Calculated properties

According to HSE06@PBE, the (11-20) surface of ordered Ga0.8Al0.2As (Cm, no. 8) (6.0 Å slab) has an electron affinity of 4.59 eV.
According to r²SCAN, a neutral Mg-on-Cd antisite in MgCdS2 (R-3m) (28-atom cell) has a mean outward shift of the defect site's first shell of neighbours of -0.062 Å and a largest shift of a host atom of 0.062 Å.
According to PBEsol, ordered TaGa0.5Al0.5 (Pmmm, no. 47) has a calculated band gap of 0.00 eV.
According to r²SCAN, an Ir_{Pt} center in half-Heusler PtTiGe (F-43m, no. 216) (1 of 8 replaced) (remark: doubtful: it includes the strain energy of another functional's geometry) has a substitution energy of 0.61 eV.
According to TPSS, the (010) surface of ordered Hf0.5Ti0.5O2 (P2_12_12, no. 18) (10.1 Å slab) has a calculated band gap of 2.99 eV. In the lab, Hf0.5Ti0.5O2 (orthorhombic, Pbcn) shows an optical gap of 3.42 eV (film, as deposited, indirect allowed transition, XPS Hf:Ti 0.48:0.52, optical absorption).
According to PBE, a neutral W vacancy in hP12-WB2 (P63/mmc) (48-atom cell, B-rich) has a formation energy of 1.07 eV.
According to PBE, Ga2FeSe4 (P-42m, no. 111) has a density of states within about 0.4 eV of the Fermi level of 0.303 states/eV per atom and a largest spin moment on one atom of 3.076 μB.
According to PBE, HfGeSi2O8 (C222) (remark: doubtful: it includes the strain energy of another functional's geometry) has a formation energy of -2.36 eV/atom.
According to PBE, an O_{i}^{0} center in Al2GaIn3N6 (Cm, no. 8) (36-atom host supercell, chemical potentials taken from the elemental phases) has a formation energy of 0.14 eV.
At the MACE-MPA-0 (machine-learned potential) level, Cr2MoSi6 (C222, no. 21) shows a volume of 12.6 Å³/atom.
According to HSE06@PBE, a 2D slab of ordered In0.5Ga0.5Se0.5Te0.5 (Cm, no. 8) (2-layer) has a calculated band gap of 1.45 eV.
At the PBE level, the (010) surface of ordered TaAs0.5P0.5 (Imm2, no. 44) (5.1 Å slab) shows a work function of 4.51 eV.